* strontium tin sulfide SrSn<sub>2</sub>S<sub>3</sub> [P2<sub>1</sub>/c, no. 14]: r2SCAN+rVV10 first-neighbor distance r(Sn–S) 2.57 Å, first-neighbor distance r(Sr–S) 2.92 Å
* silver magnesium fluoride Ag<sub>4</sub>MgF<sub>7</sub> [C2/m, no. 12]: DFT (r2SCAN) first-neighbor distance r(Mg–F) 1.88 Å, first-neighbor distance r(Ag–F) 2.24 Å
* Sc<sub>2</sub>OsTl intermetallic [P4/mmm, no. 123]: DFT (r2SCAN) first-neighbor distance r(Sc–Os) 2.78 Å, first-neighbor distance r(Sc–Tl) 3.15 Å
* barium lanthanum gold selenide BaLaAuSe<sub>3</sub> [Cmcm, no. 63]: r2SCAN+rVV10 first-neighbor distance r(Au–Se) 2.61 Å, first-neighbor distance r(La–Se) 2.99 Å, first-neighbor distance r(Ba–Se) 3.23 Å
* Mo1 O8 Sb1 Tm2 [Cmmm, no. 65]: r2SCAN+U first-neighbor distance r(Mo–O) 1.88 Å, first-neighbor distance r(Sb–O) 1.95 Å, first-neighbor distance r(Tm–O) 2.15 Å
* europium neptunium oxide EuNpO<sub>4</sub> [R-3m, no. 166]: r2SCAN+U first-neighbor distance r(Np–O) 2.10 Å, first-neighbor distance r(Eu–O) 2.38 Å
* Ge1 La1 Mg2 Si1 [I4mm, no. 107]: DFT (r2SCAN) first-neighbor distance r(Ge–Si) 2.49 Å, first-neighbor distance r(Mg–Si) 2.72 Å, first-neighbor distance r(La–Si) 3.32 Å
* magnesium manganese telluride MgMnTe<sub>2</sub> [R3m, no. 160]: r2SCAN+rVV10 first-neighbor distance r(Mn–Te) 2.72 Å, first-neighbor distance r(Mg–Te) 2.77 Å
* silver palladium gallium oxide Ag<sub>3</sub>Pd<sub>3</sub>GaO<sub>8</sub> [C2/m, no. 12]: DFT (r2SCAN) first-neighbor distance r(Ga–O) 1.97 Å, first-neighbor distance r(Pd–O) 1.99 Å, first-neighbor distance r(Ag–O) 2.07 Å
* SrPd2GaSn [P4/nmm]: DFT (r2SCAN) first-neighbor distance r(Pd–Ga) 2.54 Å, first-neighbor distance r(Pd–Sn) 2.67 Å, first-neighbor distance r(Sr–Ga) 3.42 Å
* MnPd<sub>4</sub>Pt<sub>2</sub> intermetallic [P1, no. 1]: DFT (r2SCAN) first-neighbor distance r(Pd–Pt) 2.71 Å, first-neighbor distance r(Mn–Pt) 2.72 Å, nearest-neighbour spacing d(Pd–Pd) 2.72 Å, nearest-neighbour spacing d(Pt–Pt) 2.72 Å, first-neighbor distance r(Mn–Pd) 2.73 Å
* K<sub>2</sub>NiZr<sub>2</sub>F<sub>12</sub>·6H<sub>2</sub>O [P2<sub>1</sub>/c, no. 14]: r2SCAN+U first-neighbor distance r(O–H) 0.97 Å, first-neighbor distance r(H–F) 1.63 Å, first-neighbor distance r(Zr–F) 1.98 Å, first-neighbor distance r(Ni–O) 2.06 Å, first-neighbor distance r(K–F) 2.64 Å
* Ge1 Ir2 La1 Si1 [I4mm, no. 107]: DFT (r2SCAN) first-neighbor distance r(Ir–Si) 2.39 Å, first-neighbor distance r(Ir–Ge) 2.50 Å, first-neighbor distance r(La–Ge) 3.22 Å
* Ba<sub>2</sub>Ag<sub>2</sub>Au<sub>4</sub>Al intermetallic [I4/mmm, no. 139]: DFT (r2SCAN) first-neighbor distance r(Au–Al) 2.60 Å, first-neighbor distance r(Ag–Al) 2.79 Å, first-neighbor distance r(Ba–Au) 3.33 Å
* FeCo<sub>2</sub>Ni intermetallic [I-4m2, no. 119]: DFT (r2SCAN) nearest-neighbour spacing d(Co–Co) 2.48 Å, first-neighbor distance r(Fe–Co) 2.48 Å, first-neighbor distance r(Fe–Ni) 2.48 Å
* strontium lanthanum platinum oxide SrLa<sub>2</sub>PtO<sub>6</sub> [P2<sub>1</sub>/c, no. 14]: DFT (r2SCAN) first-neighbor distance r(Pt–O) 2.02 Å, first-neighbor distance r(Sr–O) 2.37 Å, first-neighbor distance r(La–O) 2.39 Å